{"compound": "NiSe10Ta4Zn", "system": "isolated sheet", "method": "PBEsol", "remark": "doubtful", "vacuum work function [eV]": 4.78}
{"compound": "Ge2SeSnTe2", "space_group": "P3m1", "system": "neutral vacant Sn site (Vac_{Sn}), supercell size: 24 atoms, reference: pure elements", "method": "PBE", "remark": "doubtful", "energy of formation [eV]": 0.96}
{"compound": "InGaTe2", "space_group": "R-3m", "system": "(11-20) surface, 8.5 Å film", "method": "PBEsol", "mean nearest-neighbour (NN) spacing [Å]": 2.794, "extent of the slab's atomic coordinates along the surface normal [Å]": 6.906, "shortest interatomic distance [Å]": 2.674}
{"compound": "ordered AlTe0.5Se0.5", "system": "Bi incorporated on the Te sublattice (Bi_{Te}) in a sheet, 1/9 substitution", "method": "PBE", "calculated maximum bandgap in the neighbourhood of the Fermi energy [eV]": 1.112, "calculated HOMO-LUMO gap [eV]": 0.000}
{"compound": "ordered W0.5Mo0.5S2", "space_group": "Cm", "system": "isolated sheet, 2-layer stack", "method": "LDA", "remark": "doubtful", "ionization potential [eV]": 5.58}
{"compound": "C2SiTi", "space_group": "P3m1", "system": "neutral vacant C site (Vac_{C}) (next to 3 Si and 1 Ti), -1.5% biaxial strain in the (0001) plane of the ordered structure, 32-atom supercell, referenced to the pure elements", "method": "LDA", "remark": "doubtful: it includes the strain energy of another functional's geometry", "energy of formation [eV]": 1.91}
{"compound": "(110)-oriented NiPtSi2 surface", "space_group": "P4mm", "system": "t_film = 9.2 Å", "method": "r2SCAN", "remark": "doubtful: the cells may differ in a second way, such as a distortion that only some of them made, so their differences needn't come from the stated change", "surface energy [J m⁻²]": 0.76}
{"compound": "Ca3SnTa4O14", "space_group": "R-3m", "method": "PBEsol", "hole effective mass (harmonic mean over directions) [m_e]": 2.466}
{"compound": "Ga4SSe2Te", "space_group": "P3m1", "method": "PBE+D3(BJ)", "unit-cell parameter a [Å]": 3.815, "unit-cell edge length c [Å]": 15.82}
{"compound": "MoO9Re2", "space_group": "Cmmm", "system": "N incorporated on the O sublattice (N_{O}) (site 4 of 4), 1/18 substitution", "method": "PBEsol", "unit-cell parameter a [Å]": 7.342, "unit-cell edge length b [Å]": 12.82, "unit-cell edge length c [Å]": 3.782, "average bond length at the dopant site (2 nearest neighbors) [Å]": 1.857, "volume change per atom [%]": 0.552}
{"compound": "CoNiB", "space_group": "Ima2", "method": "PBEsol", "mean density of states in a window of roughly ±0.2 eV centred on E_F [states/eV per atom]": 1.051, "spin polarization P close to the Fermi level [%]": -27.56, "maximum site-projected spin moment [μB]": 0.280}
{"compound": "(100)-oriented ordered W0.5Mo0.5N surface", "space_group": "Imm2", "system": "t_film = 7.2 Å", "method": "r2SCAN", "vacuum work function [eV]": 4.49}
{"compound": "(100)-oriented PbFCl-type zirconium oxide sulfide surface", "system": "t_film = 3.6 Å", "method": "r2SCAN", "CBM depth below vacuum [eV]": 4.30}
{"compound": "CuO2Sn", "space_group": "P4mm", "system": "isolated sheet, 3-layer stack", "method": "PBE+D3(BJ)+U", "remark": "doubtful", "cleaving energy [J m⁻²]": 0.37}
{"compound": "Al4TaTi", "space_group": "Amm2", "system": "Nb incorporated on the Ta sublattice (Nb_{Ta}), 1/6 substitution", "method": "PBE", "mean density of states in a window of roughly ±0.4 eV centred on E_F [states/eV per atom]": 0.442}
{"compound": "(111)-oriented GdPt3 surface", "space_group": "Pm-3m", "system": "t_film = 7.1 Å", "method": "PBEsol", "mean nearest-neighbour (NN) spacing [Å]": 2.841, "extent of the slab's atomic coordinates along the surface normal [Å]": 5.034, "shortest interatomic distance [Å]": 2.826}
{"compound": "La4BiSb", "space_group": "I4mm", "method": "PBEsol", "mean density of states in a window of roughly ±0.4 eV centred on E_F [states/eV per atom]": 1.203}
{"compound": "B2Nb3", "space_group": "P4/mbm", "system": "P incorporated on the B sublattice (P_{B}), 1/12 substitution", "method": "PBEsol", "mean density of states in a window of roughly ±0.4 eV centred on E_F [states/eV per atom]": 0.303}
{"compound": "(110)-oriented AgSe surface", "space_group": "F-43m", "system": "t_film = 6.3 Å", "method": "PBE", "mean nearest-neighbour (NN) spacing [Å]": 2.531, "extent of the slab's atomic coordinates along the surface normal [Å]": 4.577, "shortest interatomic distance [Å]": 2.512}
{"compound": "Ga4S2SeTe", "space_group": "P3m1", "system": "Sb incorporated on the Te sublattice (Sb_{Te}), 1/4 substitution", "method": "SevenNet-0+D3(BJ) (machine-learned potential)", "energy of substitution [eV]": 0.76}
{"compound": "Au4Fe3Ni", "space_group": "P2/m", "method": "LDA", "E_form [eV per atom]": 0.20}
{"compound": "CrPSe4", "space_group": "C2/m", "system": "isolated sheet, 2-layer stack", "method": "HSE06", "CBM depth below vacuum [eV]": 4.93}
{"compound": "Mo2Se8TaW", "space_group": "P-6m2", "system": "Sb incorporated on the Mo sublattice (Sb_{Mo}), 25% Sb-doped", "method": "optB88-vdW", "mean density of states in a window of roughly ±0.4 eV centred on E_F [states/eV per atom]": 0.275}
{"compound": "C4NbTa4V", "space_group": "C2/m", "system": "Zr incorporated on the Ta sublattice (Zr_{Ta}) (site 1 of 2), 12.5% Zr-doped", "method": "PBE", "mean density of states in a window of roughly ±0.4 eV centred on E_F [states/eV per atom]": 0.342}
{"compound": "PbS2Sn", "space_group": "R-3m", "method": "HSEsol", "calculated band gap [eV]": 0.29, "expt.": "PbS2Sn (Pnma): optical gap 1.05 eV"}
{"compound": "1T-tantalum disulphide", "system": "isolated sheet, 1 ML", "method": "rev-vdW-DF2", "mean density of states in a window of roughly ±0.2 eV centred on E_F [states/eV per atom]": 0.503}
{"compound": "(110)-oriented CdNa2Pb surface", "space_group": "F-43m", "system": "t_film = 5.3 Å", "method": "WC", "surface energy [J m⁻²]": 0.42}
{"compound": "(10-10)-oriented ordered Zr0.5Ti0.5N surface", "space_group": "R-3m", "system": "t_film = 4.5 Å", "method": "PBEsol", "remark": "doubtful: it includes the strain energy of another functional's geometry", "surface energy [J m⁻²]": 3.05}
{"compound": "MgZnO2", "space_group": "Cm", "system": "neutral O vacancy (site 3 of 6), 36-atom cell, from the pure elements", "method": "PBEsol", "energy of formation [eV]": 4.33}
{"compound": "In2Ga2Se3Te", "space_group": "P3m1", "system": "Cl substituting for Se (site 3 of 3), 1 in 12", "method": "PBE+D3", "remark": "doubtful: it includes the strain energy of another functional's geometry", "energy of substitution [eV]": 0.24}
{"compound": "(100)-oriented CoPd surface", "space_group": "Pmmn", "system": "t_film = 6.6 Å", "method": "LDA", "mean density of states in a window of roughly ±0.2 eV centred on E_F [states/eV per atom]": 1.197, "spin polarization P close to the Fermi level [%]": -67.64, "maximum site-projected spin moment [μB]": 2.047}
{"compound": "ordered Hf0.5Zr0.5Br4", "space_group": "P2", "method": "PET-OMAD-S+D3(BJ) (machine-learned potential)", "bulk modulus [GPa]": 15}